1. monoclinic HfO2, space group P21/c, doped with potassium (6.25% of cation sites) and containing 4.69% compensating oxygen vacancies, σ = 0, single SQS configuration, Hf30K2O61: GGA-PBEsol (remark: not checked against measurements) shortest pseudocubic lattice parameter 5.098 Å, pseudocubic lattice parameter b_pc, with a_pc ≤ b_pc ≤ c_pc 5.196 Å, pseudocubic long-axis length 5.297 Å
2. N-substituted o-ZrO2 (Pca2₁, polar) with N on 3.12% of anion sites and compensating vacancies on 1.56% of O sites, sharing the in-plane lattice of the polar phase's (001) film at -2% biaxial strain, in the orientation where its own energy is lowest, Zr32O61N2 computational cell: r²SCAN+rVV10 (remark: not checked against measurements) shortest pseudocubic lattice parameter 4.963 Å, pseudocubic lattice parameter b_pc, with a_pc ≤ b_pc ≤ c_pc 5.161 Å, pseudocubic long-axis length 5.292 Å
3. polar o-HfO2 with 12.5% of the cations replaced by Y and 3.12% of the O sites left vacant as compensation, epitaxially strained to the (001) plane of the polar phase at -2% biaxial strain, in its own lowest-energy orientation, single Hf28Y4O62 SQS: r²SCAN+rVV10 (remark: not checked against measurements) shortest pseudocubic lattice parameter 4.956 Å, pseudocubic lattice parameter b_pc, with a_pc ≤ b_pc ≤ c_pc 5.139 Å, pseudocubic long-axis length 5.282 Å
4. monoclinic (P21/c) Hf0.25Zr0.75O2 with Al on 6.25% of the cation sites and compensating vacancies on 1.56% of the O sites, stress-free, one quasi-random Zr23Hf7Al2O63 cell: r²SCAN (remark: not checked against measurements) shortest pseudocubic lattice parameter 5.142 Å, pseudocubic lattice parameter b_pc, with a_pc ≤ b_pc ≤ c_pc 5.169 Å, pseudocubic long-axis length 5.326 Å
5. t-Hf0.5Zr0.5O2:Ho (P42/nmc) with 18.8% Ho on the cation sublattice and 4.69% charge-compensating V_O on the O sublattice, σ = 0, single SQS configuration, Hf13Zr13Ho6O61: HSE (remark: not checked against measurements; the tetragonal cell is distorted, and is tetragonal only on average; nearer to cubic than to tetragonal) shortest pseudocubic lattice parameter 5.133 Å, pseudocubic lattice parameter b_pc, with a_pc ≤ b_pc ≤ c_pc 5.142 Å, pseudocubic long-axis length 5.143 Å
6. polar orthorhombic (Pca21) HfO2 with Ti on 6.25% of the cation sites, clamped to the polar phase's (001) plane at 0% biaxial strain, in its own lowest orientation, one quasi-random Hf30Ti2O64 cell: GGA-PBEsol (remark: not checked against measurements) shortest pseudocubic lattice parameter 4.999 Å, pseudocubic lattice parameter b_pc, with a_pc ≤ b_pc ≤ c_pc 5.028 Å, pseudocubic long-axis length 5.219 Å
7. polar o-HfO2 with 6.25% of the cations replaced by Sn, epitaxially strained to the (111) plane of the polar phase at 0% biaxial strain, in its own lowest-energy orientation, single Hf30Sn2O64 SQS: GGA-PBEsol (remark: not checked against measurements) shortest pseudocubic lattice parameter 5.014 Å, pseudocubic lattice parameter b_pc, with a_pc ≤ b_pc ≤ c_pc 5.043 Å, pseudocubic long-axis length 5.236 Å
8. antipolar Pbca phase of Hf0.5Zr0.5O2 with Sr substituted on 3.12% of the cation sites and 1.56% of the O sites vacant for charge compensation, epitaxially strained to the (001) plane of the polar phase at -2% biaxial strain, in its own lowest-energy orientation, single Zr16Hf15SrO63 SQS: r²SCAN (remark: not checked against measurements) shortest pseudocubic lattice parameter 4.956 Å, pseudocubic lattice parameter b_pc, with a_pc ≤ b_pc ≤ c_pc 5.172 Å, pseudocubic long-axis length 5.278 Å
9. centrosymmetric orthorhombic (Pbcn) HfO2 with Ca dopants on 6.25% and Nb dopants on 12.5% of the metal sites, σ = 0, single SQS configuration, Hf26Nb4Ca2O64: r²SCAN (remark: not checked against measurements) shortest pseudocubic lattice parameter 4.912 Å, pseudocubic lattice parameter b_pc, with a_pc ≤ b_pc ≤ c_pc 5.221 Å, pseudocubic long-axis length 5.727 Å
10. cation-anion co-doped ZrO2 (Al on 6.25% of metal sites, H on 3.12% of anion sites) in the antipolar orthorhombic Pbca phase, σ = 0, single SQS configuration, Zr30Al2O62H2: GGA-PBEsol (remark: not checked against measurements) shortest pseudocubic lattice parameter 5.004 Å, pseudocubic lattice parameter b_pc, with a_pc ≤ b_pc ≤ c_pc 5.035 Å, pseudocubic long-axis length 5.215 Å
11. antipolar Pbca phase of Hf0.5Zr0.5O2 with Lu substituted on 6.25% of the cation sites and 1.56% of the O sites vacant for charge compensation, epitaxially strained to the (111) plane of the polar phase at +2% biaxial strain, in its own lowest-energy orientation, single Hf15Zr15Lu2O63 SQS: GGA-PBEsol (remark: not checked against measurements) shortest pseudocubic lattice parameter 5.068 Å, pseudocubic lattice parameter b_pc, with a_pc ≤ b_pc ≤ c_pc 5.123 Å, pseudocubic long-axis length 5.276 Å
12. antipolar orthorhombic (Pbca) ZrO2 with Sc on 6.25% of the cation sites and W on 3.12% of the cation sites, stress-free, one quasi-random Zr29Sc2WO64 cell: r²SCAN (remark: not checked against measurements) shortest pseudocubic lattice parameter 5.034 Å, pseudocubic lattice parameter b_pc, with a_pc ≤ b_pc ≤ c_pc 5.090 Å, pseudocubic long-axis length 5.258 Å
13. antipolar orthorhombic (Pbca) ZrO2 with Al on 6.25% of the cation sites and Ta on 6.25% of the cation sites, clamped to the polar phase's (001) plane at +2% biaxial strain, in its own lowest orientation, one quasi-random Zr28Al2Ta2O64 cell: DFT-LDA (remark: not checked against measurements) shortest pseudocubic lattice parameter 4.864 Å, pseudocubic lattice parameter b_pc, with a_pc ≤ b_pc ≤ c_pc 5.076 Å, pseudocubic long-axis length 5.312 Å
14. yttrium and tantalum co-doped Hf0.5Zr0.5O2, antipolar orthorhombic phase (Pbca), at 6.25% and 6.25% of cation sites, respectively, epitaxially strained to the (001) plane of the polar phase at 0% biaxial strain, in its own lowest-energy orientation, single Hf14Zr14Y2Ta2O64 SQS: r²SCAN (remark: not checked against measurements) shortest pseudocubic lattice parameter 5.038 Å, pseudocubic lattice parameter b_pc, with a_pc ≤ b_pc ≤ c_pc 5.061 Å, pseudocubic long-axis length 5.273 Å
15. polar o-ZrO2 with 3.12% of the cations replaced by Zn and 1.56% of the O sites left vacant as compensation, epitaxially strained to the (001) plane of the polar phase at -2% biaxial strain, in its own lowest-energy orientation, single Zr31ZnO63 SQS: r²SCAN+rVV10 (remark: not checked against measurements) shortest pseudocubic lattice parameter 4.957 Å, pseudocubic lattice parameter b_pc, with a_pc ≤ b_pc ≤ c_pc 5.158 Å, pseudocubic long-axis length 5.286 Å
16. antipolar orthorhombic (Pbca) HfO2 with S on 6.25% of the anion sites, stress-free, Hf32O60S4 cell: GGA-PBEsol (remark: not checked against measurements) shortest pseudocubic lattice parameter 5.036 Å, pseudocubic lattice parameter b_pc, with a_pc ≤ b_pc ≤ c_pc 5.098 Å, pseudocubic long-axis length 5.297 Å
17. Hf0.5Zr0.5O2 in the centrosymmetric, antipolar orthorhombic Pbca structure, epitaxially strained to the (101) plane of the polar phase at 0% biaxial strain, in its own lowest-energy orientation, single Hf16Zr16O64 SQS: GGA-PBEsol (remark: not checked against measurements) shortest pseudocubic lattice parameter 5.034 Å, pseudocubic lattice parameter b_pc, with a_pc ≤ b_pc ≤ c_pc 5.055 Å, pseudocubic long-axis length 5.227 Å
18. monoclinic (P21/c) Hf0.5Zr0.5O2 with Sr on 3.12% of the cation sites, compensating vacancies on 1.56% of the O sites and uncompensated vacancies on 3.12% of the O sites, stress-free, one quasi-random Zr16Hf15SrO61 cell: r²SCAN (remark: not checked against measurements) shortest pseudocubic lattice parameter 5.136 Å, pseudocubic lattice parameter b_pc, with a_pc ≤ b_pc ≤ c_pc 5.213 Å, pseudocubic long-axis length 5.306 Å
19. calcium and tantalum co-doped Hf0.5Zr0.5O2, antipolar orthorhombic phase (Pbca), at 3.12% and 6.25% of cation sites, respectively, σ = 0, single SQS configuration, Zr15Hf14Ta2CaO64: DFT-LDA (remark: not checked against measurements) shortest pseudocubic lattice parameter 4.966 Å, pseudocubic lattice parameter b_pc, with a_pc ≤ b_pc ≤ c_pc 5.017 Å, pseudocubic long-axis length 5.193 Å
20. Ca/Ta co-doped tetragonal Hf0.5Zr0.5O2 (P42/nmc) with 6.25% Ca and 12.5% Ta on the cation sites, σ = 0, single SQS configuration, Hf13Zr13Ta4Ca2O64: GGA-PBEsol (remark: not checked against measurements; the tetragonal cell is distorted, and is tetragonal only on average) shortest pseudocubic lattice parameter 5.066 Å, pseudocubic lattice parameter b_pc, with a_pc ≤ b_pc ≤ c_pc 5.083 Å, pseudocubic long-axis length 5.266 Å
21. antipolar Pbca phase of ZrO2 with In substituted on 6.25% of the cation sites and 1.56% of the O sites vacant for charge compensation, epitaxially strained to the (111) plane of the polar phase at 0% biaxial strain, in its own lowest-energy orientation, single Zr30In2O63 SQS: GGA-PBEsol (remark: not checked against measurements) shortest pseudocubic lattice parameter 5.035 Å, pseudocubic lattice parameter b_pc, with a_pc ≤ b_pc ≤ c_pc 5.101 Å, pseudocubic long-axis length 5.248 Å
22. Sc/P co-doped tetragonal Hf0.5Zr0.5O2 (P42/nmc) with 6.25% Sc and 6.25% P on the cation sites, σ = 0, single SQS configuration, Hf14Zr14Sc2P2O64: DFT-LDA (remark: not checked against measurements; the tetragonal cell is distorted, and is tetragonal only on average) shortest pseudocubic lattice parameter 5.013 Å, pseudocubic lattice parameter b_pc, with a_pc ≤ b_pc ≤ c_pc 5.039 Å, pseudocubic long-axis length 5.115 Å
23. Si/Ce co-doped tetragonal Hf0.5Zr0.5O2 (P42/nmc) with 6.25% Si and 6.25% Ce on the cation sites, σ = 0, single SQS configuration, Hf14Zr14Si2Ce2O64: r²SCAN (remark: not checked against measurements; the tetragonal cell is distorted, and is tetragonal only on average) shortest pseudocubic lattice parameter 5.069 Å, pseudocubic lattice parameter b_pc, with a_pc ≤ b_pc ≤ c_pc 5.096 Å, pseudocubic long-axis length 5.281 Å
24. antipolar orthorhombic (Pbca) ZrO2 with La on 9.38% of the cation sites and V on 9.38% of the cation sites, stress-free, one quasi-random Zr26La3V3O64 cell: DFT-LDA (remark: not checked against measurements) shortest pseudocubic lattice parameter 5.010 Å, pseudocubic lattice parameter b_pc, with a_pc ≤ b_pc ≤ c_pc 5.058 Å, pseudocubic long-axis length 5.222 Å
25. polar orthorhombic (Pca21) HfO2 with Sc on 6.25% of the cation sites and compensating vacancies on 1.56% of the O sites, clamped to the polar phase's (111) plane at -1% biaxial strain, in its own lowest orientation, one quasi-random Hf30Sc2O63 cell: DFT-LDA (remark: not checked against measurements) shortest pseudocubic lattice parameter 4.964 Å, pseudocubic lattice parameter b_pc, with a_pc ≤ b_pc ≤ c_pc 4.993 Å, pseudocubic long-axis length 5.150 Å
26. monoclinic Hf0.25Zr0.75O2, space group P21/c, doped with aluminum (12.5% of cation sites) and containing 3.12% compensating oxygen vacancies, σ = 0, single SQS configuration, Zr21Hf7Al4O62: HSE (remark: not checked against measurements) shortest pseudocubic lattice parameter 5.077 Å, pseudocubic lattice parameter b_pc, with a_pc ≤ b_pc ≤ c_pc 5.150 Å, pseudocubic long-axis length 5.269 Å
27. antipolar orthorhombic (Pbca) Hf0.5Zr0.5O2 with Gd on 12.5% of the cation sites and compensating vacancies on 3.12% of the O sites, clamped to the polar phase's (111) plane at +2% biaxial strain, in its own lowest orientation, one quasi-random Hf14Zr14Gd4O62 cell: r²SCAN+rVV10 (remark: not checked against measurements) shortest pseudocubic lattice parameter 5.119 Å, pseudocubic lattice parameter b_pc, with a_pc ≤ b_pc ≤ c_pc 5.175 Å, pseudocubic long-axis length 5.283 Å
28. polar orthorhombic (Pca21) ZrO2 with Y on 12.5% of the cation sites and compensating vacancies on 3.12% of the O sites, clamped to the polar phase's (001) plane at 0% biaxial strain, in its own lowest orientation, one quasi-random Zr28Y4O62 cell: r²SCAN+rVV10 (remark: not checked against measurements) shortest pseudocubic lattice parameter 5.101 Å, pseudocubic lattice parameter b_pc, with a_pc ≤ b_pc ≤ c_pc 5.154 Å, pseudocubic long-axis length 5.283 Å
29. monoclinic (P21/c) Hf0.75Zr0.25O2 with Sc on 12.5% of the cation sites and compensating vacancies on 3.12% of the O sites, stress-free, one quasi-random Hf21Zr7Sc4O62 cell: DFT-LDA (remark: not checked against measurements) shortest pseudocubic lattice parameter 5.077 Å, pseudocubic lattice parameter b_pc, with a_pc ≤ b_pc ≤ c_pc 5.127 Å, pseudocubic long-axis length 5.223 Å
30. (Ba, Mo) co-doped monoclinic ZrO2 (P21/c) with 3.12% Ba and 3.12% Mo on the cation sites, σ = 0, single SQS configuration, Zr30BaMoO64: r²SCAN+rVV10 (remark: not checked against measurements) shortest pseudocubic lattice parameter 5.143 Å, pseudocubic lattice parameter b_pc, with a_pc ≤ b_pc ≤ c_pc 5.254 Å, pseudocubic long-axis length 5.273 Å
31. antipolar Pbca phase of Hf0.5Zr0.5O2 with Zn substituted on 3.12% of the cation sites and 1.56% of the O sites vacant for charge compensation, epitaxially strained to the (111) plane of the polar phase at 0% biaxial strain, in its own lowest-energy orientation, single Zr16Hf15ZnO63 SQS: DFT-LDA (remark: not checked against measurements) shortest pseudocubic lattice parameter 4.979 Å, pseudocubic lattice parameter b_pc, with a_pc ≤ b_pc ≤ c_pc 5.027 Å, pseudocubic long-axis length 5.197 Å